rev-vdW-DF2 on r²SCAN+rVV10 geometries predicts that the reaction Si-O + H2 → Si-H + H-O of one molecule with one Si-O bond in densified amorphous SiO2 network (at one 1.62 Å bond picked as typical, with the attacked Si bonded to 4 O, and the leaving O to 2 Si at an angle of 137° to the bond) (remark: barely checked against measurements; the glass is a bond-switching model; probably about 0.2 eV too low, to judge by coupled cluster on molecules) has a TS energy (relative to the isolated molecule and bare glass) of 2.68 eV and a ΔE‡ relative to the molecule's lowest minimum beside the bond of 2.24 eV. r²SCAN+rVV10 predicts that the reaction Al-O + NH3 → Al-NH2 + H-O of one molecule with one Al-O bond in amorphous Al2SiO5 (at one 1.8 Å bond picked as typical, with the attacked Al bonded to 4 O, and the leaving O to 3 Al at angles of 123° and 127° to the bond) (remark: barely checked against measurements; a learned potential made the glass; other bonds change too; probably about 0.2 eV too low, to judge by coupled cluster on molecules; the search is unsure in glasses with a metal; the attacked bond doesn't fully break) has a TS energy (relative to the isolated molecule and bare glass) of 2.88 eV. rev-vdW-DF2//r²SCAN+rVV10 predicts that the reaction O-H* + InMe3 → O-InMe2* + CH4 (first ligand exchange) on hydroxylated monoclinic HfO2(-111), with 2.3 terminal OH, 2.3 bridging OH and 2.3 H2O per nm² (1.31 nm² cell) (remark: r2SCAN+rVV10 missed its lab check on barriers) has a saddle-point energy relative to the separated reactants of -0.23 eV and a reverse reaction barrier relative to the adsorbed product state of 1.90 eV. r²SCAN+rVV10 predicts that the reaction Si-O + CH3OH → Si-OCH3 + H-O of one molecule with one Si-O bond in amorphous La2Si2O7 (at one 1.63 Å bond picked for a low transition state and for a low product, with the attacked Si bonded to 4 O, and the leaving O to 1 Si and 2 La at angles of 100° and 130° to the bond) (remark: barely checked against measurements; a learned potential made the glass; other bonds change too; probably about 0.2 eV too low, to judge by coupled cluster on molecules; the search is unsure in glasses with a metal; the highest of 2 saddles; includes a lasting rearrangement of the glass) has a TS energy (relative to the isolated molecule and bare glass) of -0.04 eV. RPBE//r²SCAN+rVV10 predicts that the ligand transfer F* + Zn(CH3)2 → CH3* + ZnF(CH3), which hands CH3 to a top In atom (originally bonded to 3 O and 3 F) on fluorinated bixbyite In2O3(111), with 3.4 F per nm² (1.78 nm² cell) (remark: r2SCAN+rVV10 missed its lab check on barriers; a higher saddle may lie on the way; the barrier may be largely the molecule's release from another site) has a transition-state energy vs. reactants at infinite separation of 1.34 eV and an activation energy of the reverse reaction, measured from the adsorbed products of 0.91 eV. rev-vdW-DF2 on r²SCAN+rVV10 geometries predicts that the reaction Sn-O + NH3 → Sn-NH2 + H-O of one molecule with one Sn-O bond in amorphous ZnSnO3 (at one 2.06 Å bond picked as typical, with the attacked Sn bonded to 6 O, and the leaving O to 2 Zn and 2 Sn at angles of 91°, 98° and 104° to the bond) (remark: barely checked against measurements; a learned potential made the glass; other bonds change too; probably about 0.2 eV too low, to judge by coupled cluster on molecules; the search is unsure in glasses with a metal; the attacked bond doesn't fully break; includes a lasting rearrangement of the glass) has a TS energy (relative to the isolated molecule and bare glass) of 2.38 eV. rev-vdW-DF2 on r²SCAN+rVV10 geometries gives the reaction Zn-O + H2 → Zn-H + H-O of one molecule with one Zn-O bond in amorphous phase of InGaZnO4 (at one 1.99 Å bond picked as typical, with the attacked Zn bonded to 4 O, and the leaving O to 3 Zn and 1 In at angles of 107°, 108° and 126° to the bond) (remark: barely checked against measurements; a learned potential made the glass; other bonds change too; probably about 0.2 eV too low, to judge by coupled cluster on molecules; the search is unsure in glasses with a metal; reducing the cations instead may be far more favourable) a TS energy (relative to the isolated molecule and bare glass) of 1.60 eV and a ΔE‡ relative to the molecule's lowest minimum beside the bond of 0.74 eV. rev-vdW-DF2 on r²SCAN+rVV10 geometries predicts that the reaction Si-Si + HCl → Si-Cl + H-Si of one molecule with one Si-Si bond in a-SiOₓ (x = 1.5, Si44O66 model) (at one 2.33 Å bond picked as typical, with the attacked Si bonded to 3 O and 1 Si, and the leaving Si to 1 O and 3 Si at angles of 104°, 108° and 114° to the bond) (remark: barely checked against measurements; the glass is a bond-switching model; other bonds change too; probably about 0.2 eV too low, to judge by coupled cluster on molecules) has a TS energy (relative to the isolated molecule and bare glass) of 1.66 eV and a ΔE‡ relative to the molecule's lowest minimum beside the bond of 1.82 eV. rev-vdW-DF2 on r²SCAN+rVV10 geometries gives the reaction P-O + HBr → P-Br + H-O of one molecule with one P-O bond in glassy phosphosilicate network of composition Si32P4O74 with 0.125 P atoms per Si (at one 1.56 Å bond picked as typical, with the attacked P bonded to 4 O, and the leaving O to 1 P and 1 Si at an angle of 127° to the bond) (remark: barely checked against measurements; the glass is a bond-switching model; other bonds change too; probably about 0.2 eV too low, to judge by coupled cluster on molecules; the highest of 2 saddles; a higher saddle may lie on the way) a TS energy (relative to the isolated molecule and bare glass) of 2.17 eV and a ΔE‡ relative to the molecule's lowest minimum beside the bond of 2.35 eV. r²SCAN on r²SCAN+rVV10 geometries predicts that the reaction Se-Se + HBr → Se-Br + H-Se of one molecule with one Se-Se bond in amorphous GeSe2 (at one 2.34 Å bond picked as typical, with the attacked Se bonded to 1 Se and 1 Ge, and the leaving Se to 1 Se and 1 Ge at an angle of 102° to the bond) (remark: barely checked against measurements; a learned potential made the glass; probably about 0.2 eV too low, to judge by coupled cluster on molecules; the highest of 2 saddles; the attacked bond doesn't fully break) has a TS energy (relative to the isolated molecule and bare glass) of 1.59 eV and a ΔE‡ relative to the molecule's lowest minimum beside the bond of 1.77 eV. r²SCAN on r²SCAN+rVV10 geometries gives the reaction Si-H + H2S → Si-SH + H2 of one molecule with one Si-H bond in a-SiC:H with 42 at.% H (modeled as Si40C44H60) (lowest found in a search over such bonds) (remark: barely checked against measurements; the glass is a bond-switching model; probably about 0.2 eV too low, to judge by coupled cluster on molecules) a TS energy (relative to the isolated molecule and bare glass) of 1.82 eV. PBE0-D3(BJ) on r²SCAN+rVV10 geometries predicts that the reaction Si-O + HBr → Si-Br + H-O of one molecule with one Si-O bond in Si36F8O68 model of FSG (SiOF) containing 7 atom % F (lowest found in a search over such bonds) (remark: barely checked against measurements; the glass is a bond-switching model; probably about 0.2 eV too low, to judge by coupled cluster on molecules) has a TS energy (relative to the isolated molecule and bare glass) of 0.99 eV. PBE0-D3(BJ) on r²SCAN+rVV10 geometries predicts that the reaction Si-O + H2O → Si-OH + H-O of one molecule with one Si-O bond in amorphous phase of TiSi2O6 (at one 1.61 Å bond picked as typical, with the attacked Si bonded to 4 O, and the leaving O to 1 Si and 1 Ti at an angle of 139° to the bond) (remark: barely checked against measurements; a learned potential made the glass; other bonds change too; probably about 0.2 eV too low, to judge by coupled cluster on molecules; the search is unsure in glasses with a metal; the attacked bond doesn't fully break; a higher saddle may lie on the way; counted from a lower form of the glass) has a TS energy (relative to the isolated molecule and bare glass) of 0.96 eV. rev-vdW-DF2 on r²SCAN+rVV10 geometries predicts that the reaction Te-O + H2O → Te-OH + H-O of one molecule with one Te-O bond in amorphous phase of TeO2 (lowest found in a search over such bonds) (remark: barely checked against measurements; a learned potential made the glass; probably about 0.2 eV too low, to judge by coupled cluster on molecules; the molecule may have easier ways to react; a higher saddle may lie on the way) has a TS energy (relative to the isolated molecule and bare glass) of 0.03 eV. r²SCAN on r²SCAN+rVV10 geometries predicts that the reaction Si-O + HBr → Si-Br + H-O of one molecule with one Si-O bond in SiOCN glass (H atomic fraction 11%, model stoichiometry Si40O40N18C10H14) (at one 1.61 Å bond picked as typical, with the attacked Si bonded to 2 O, 1 N and 1 C, and the leaving O to 2 Si at an angle of 152° to the bond) (remark: barely checked against measurements; the glass is a bond-switching model; probably about 0.2 eV too low, to judge by coupled cluster on molecules; the attacked bond doesn't fully break) has a TS energy (relative to the isolated molecule and bare glass) of 2.20 eV and a ΔE‡ relative to the molecule's lowest minimum beside the bond of 2.40 eV. r²SCAN on r²SCAN+rVV10 geometries gives the reaction Si-C + CH3OH → Si-OCH3 + H-C of one molecule with one Si-C bond in a-SiOC (9 at.% C, H-free, Si42C10O64 supercell) (at one 1.93 Å bond picked as typical, with the attacked Si bonded to 2 O and 2 C, and the leaving C to 4 Si at angles of 109°, 113° and 117° to the bond) (remark: barely checked against measurements; the glass is a bond-switching model; probably about 0.2 eV too low, to judge by coupled cluster on molecules) a TS energy (relative to the isolated molecule and bare glass) of 3.60 eV. r²SCAN+rVV10 predicts that the reaction Hf-O + NH3 → Hf-NH2 + H-O of one molecule with one Hf-O bond in amorphous La2Hf2O7 (at one 1.99 Å bond picked for a low product, with the attacked Hf bonded to 5 O, and the leaving O to 2 Hf and 2 La at angles of 95°, 124° and 127° to the bond) (remark: barely checked against measurements; a learned potential made the glass; other bonds change too; probably about 0.2 eV too low, to judge by coupled cluster on molecules; the search is unsure in glasses with a metal; the attacked bond doesn't fully break; a higher saddle may lie on the way) has a TS energy (relative to the isolated molecule and bare glass) of 0.88 eV. r²SCAN on r²SCAN+rVV10 geometries gives the reaction Si-N + HBr → Si-Br + H-N of one molecule with one Si-N bond in Si52N56H16 model of Si-rich a-SiN:H with 13% hydrogen content (lowest found in a search over such bonds) (remark: barely checked against measurements; the glass is a bond-switching model; probably about 0.2 eV too low, to judge by coupled cluster on molecules; the molecule may have easier ways to react; the attacked bond doesn't fully break) a TS energy (relative to the isolated molecule and bare glass) of 0.10 eV. PBE0-D3(BJ) on r²SCAN+rVV10 geometries gives the reaction S-S + HCl → S-Cl + H-S of one molecule with one S-S bond in amorphous GeS2 (at one 2.06 Å bond picked as typical, with the attacked S bonded to 1 S and 1 Ge, and the leaving S to 1 S and 1 Ge at an angle of 95° to the bond) (remark: barely checked against measurements; a learned potential made the glass; other bonds change too; probably about 0.2 eV too low, to judge by coupled cluster on molecules; the highest of 2 saddles) a TS energy (relative to the isolated molecule and bare glass) of 1.50 eV and a ΔE‡ relative to the molecule's lowest minimum beside the bond of 1.70 eV. r²SCAN+rVV10 gives the reaction Si-Si + H2 → Si-H + H-Si of one molecule with one Si-Si bond in a-SiOₓ (x = 1.75, Si40O70 model) (at one 2.33 Å bond picked for a low transition state and as typical, with the attacked Si bonded to 3 O and 1 Si, and the leaving Si to 2 O and 2 Si at angles of 103°, 113° and 114° to the bond) (remark: barely checked against measurements; the glass is a bond-switching model; other bonds change too; probably about 0.2 eV too low, to judge by coupled cluster on molecules) a TS energy (relative to the isolated molecule and bare glass) of 2.26 eV and a ΔE‡ relative to the molecule's lowest minimum beside the bond of 2.36 eV. r²SCAN on r²SCAN+rVV10 geometries predicts that the reaction Ga-O + H2 → Ga-H + H-O of one molecule with one Ga-O bond in amorphous phase of Ga2O3 (at one 1.87 Å bond picked as typical, with the attacked Ga bonded to 4 O, and the leaving O to 3 Ga at angles of 111° and 121° to the bond) (remark: barely checked against measurements; a learned potential made the glass; other bonds change too; probably about 0.2 eV too low, to judge by coupled cluster on molecules; the search is unsure in glasses with a metal; reducing the cations instead may be far more favourable) has a TS energy (relative to the isolated molecule and bare glass) of 2.37 eV and a ΔE‡ relative to the molecule's lowest minimum beside the bond of 1.24 eV. PBE0-D3(BJ) on r²SCAN+rVV10 geometries predicts that the reaction Si-O + NH3 → Si-NH2 + H-O of one molecule with one Si-O bond in amorphous phase of ZrSiO4 (mean over 3 typical bonds) (remark: barely checked against measurements; a learned potential made the glass; probably about 0.2 eV too low, to judge by coupled cluster on molecules; the search is unsure in glasses with a metal; at some sites a higher saddle may lie on the way) has a TS energy (relative to the isolated molecule and bare glass) of 2.07 eV. r²SCAN+rVV10 gives the reaction Ge-O + CH3OH → Ge-OCH3 + H-O of one molecule with one Ge-O bond in amorphous phase of GeO2 (at one 1.77 Å bond picked for a low transition state, with the attacked Ge bonded to 4 O, and the leaving O to 2 Ge at an angle of 124° to the bond) (remark: barely checked against measurements; a learned potential made the glass; probably about 0.2 eV too low, to judge by coupled cluster on molecules) a TS energy (relative to the isolated molecule and bare glass) of -0.25 eV. rev-vdW-DF2 on r²SCAN+rVV10 geometries gives the reaction Mg-O + NH3 → Mg-NH2 + H-O of one molecule with one Mg-O bond in amorphous CaMgSi2O6 (at one 1.96 Å bond picked as typical, with the attacked Mg bonded to 4 O, and the leaving O to 1 Si, 1 Mg and 1 Ca at angles of 104° and 127° to the bond) (remark: barely checked against measurements; a learned potential made the glass; other bonds change too; probably about 0.2 eV too low, to judge by coupled cluster on molecules; the search is unsure in glasses with a metal; the attacked bond doesn't fully break) a TS energy (relative to the isolated molecule and bare glass) of 1.86 eV. PBE0-D3(BJ) on r²SCAN+rVV10 geometries predicts that the reaction Si-N + H2 → Si-H + H-N of one molecule with one Si-N bond in amorphous phase of Si4O5N2 (at one 1.74 Å bond picked as typical, with the attacked Si bonded to 2 O and 2 N, and the leaving N to 3 Si at angles of 115° and 126° to the bond) (remark: barely checked against measurements; a learned potential made the glass; probably about 0.2 eV too low, to judge by coupled cluster on molecules; the highest of 3 saddles) has a TS energy (relative to the isolated molecule and bare glass) of 2.65 eV and a ΔE‡ relative to the molecule's lowest minimum beside the bond of 2.65 eV. rev-vdW-DF2 on r²SCAN+rVV10 geometries predicts that the reaction Nb-O + HF → Nb-F + H-O of one molecule with one Nb-O bond in amorphous phase of Nb2O5 (at one 2 Å bond picked as typical, with the attacked Nb bonded to 6 O, and the leaving O to 2 Nb at an angle of 163° to the bond) (remark: barely checked against measurements; a learned potential made the glass; other bonds change too; probably about 0.2 eV too low, to judge by coupled cluster on molecules; the search is unsure in glasses with a metal; the attacked bond doesn't fully break) has a TS energy (relative to the isolated molecule and bare glass) of 0.29 eV. r²SCAN on r²SCAN+rVV10 geometries predicts that the reaction Si-O + HBr → Si-Br + H-O of one molecule with one Si-O bond in borophosphosilicate glass (Si28B6P4O75, B:P:Si = 3:2:14) (lowest found in a search over such bonds) (remark: barely checked against measurements; the glass is a bond-switching model; probably about 0.2 eV too low, to judge by coupled cluster on molecules; a higher saddle may lie on the way) has a TS energy (relative to the isolated molecule and bare glass) of 1.06 eV. r²SCAN+rVV10 predicts that the reaction Si-CH3 + HBr → Si-Br + CH4 of one molecule with one Si-CH3 bond in organosilicate glass (SiCOH) with CH3/Si = 1/3 (Si30C10O55H30 model) (at one 1.83 Å bond picked for a low transition state, with the attacked Si bonded to 3 O and 1 C, and the leaving C to 3 H and 1 Si at angles of 110°, 110° and 112° to the bond) (remark: barely checked against measurements; the glass is a bond-switching model; probably about 0.2 eV too low, to judge by coupled cluster on molecules) has a TS energy (relative to the isolated molecule and bare glass) of 1.38 eV and a ΔE‡ relative to the molecule's lowest minimum beside the bond of 1.61 eV. r²SCAN on r²SCAN+rVV10 geometries predicts that the reaction Ti-O + CH3OH → Ti-OCH3 + H-O of one molecule with one Ti-O bond in amorphous TiO2 (at one 2.08 Å bond picked for a low transition state, with the attacked Ti bonded to 5 O, and the leaving O to 2 Ti at an angle of 143° to the bond) (remark: barely checked against measurements; a learned potential made the glass; other bonds change too; probably about 0.2 eV too low, to judge by coupled cluster on molecules; the search is unsure in glasses with a metal; the attacked bond doesn't fully break) has a TS energy (relative to the isolated molecule and bare glass) of 0.59 eV and a ΔE‡ relative to the molecule's lowest minimum beside the bond of 0.20 eV. rev-vdW-DF2 on r²SCAN+rVV10 geometries gives the reaction B-O + HCl → B-Cl + H-O of one molecule with one B-O bond in borosilicate glass with four B to 15 Si (modelled as Si30B8O72) (at one 1.36 Å bond picked as typical, with the attacked B bonded to 3 O, and the leaving O to 1 B and 1 Si at an angle of 143° to the bond) (remark: barely checked against measurements; the glass is a bond-switching model; probably about 0.2 eV too low, to judge by coupled cluster on molecules; the highest of 2 saddles) a TS energy (relative to the isolated molecule and bare glass) of 0.93 eV and a ΔE‡ relative to the molecule's lowest minimum beside the bond of 0.98 eV. r²SCAN on r²SCAN+rVV10 geometries predicts that the reaction Ge-Ge + H2O → Ge-OH + H-Ge of one molecule with one Ge-Ge bond in amorphous phase of GeSe (at one 2.47 Å bond picked as typical, with the attacked Ge bonded to 2 Se and 2 Ge, and the leaving Ge to 2 Se and 2 Ge at angles of 91°, 102° and 151° to the bond) (remark: barely checked against measurements; a learned potential made the glass; probably about 0.2 eV too low, to judge by coupled cluster on molecules) has a TS energy (relative to the isolated molecule and bare glass) of 2.08 eV and a ΔE‡ relative to the molecule's lowest minimum beside the bond of 2.42 eV. r²SCAN+rVV10 gives the etch step (*N)2SiF2 + HF(g) + HF(g) → (*N)SiF3 + *NH + HF(g) (HF breaking the Si-N back bond, with a second HF as the proton's relay; once the site has reacted with 1 HF) on a-Si3N4 with 4.3 NH2/nm² and 4.3 NH/nm² (at the Si that starts bonded to F at 1.59, F at 1.61, N at 1.73 and N at 1.75 Å, whose 1.73 Å bond breaks, 1.16 nm² cell) (remark: this method missed its lab check on barriers; a higher saddle may lie on the way; its edge-sharing tetrahedra may be unusually reactive; one patch of a glass that a learned potential made; one site of one small amorphous model; the surface is metastable, as it has a lower form) a relative TS energy (separated reactants = 0) of -0.21 eV and an activation energy of the reverse reaction starting from the adsorbed products of 0.84 eV.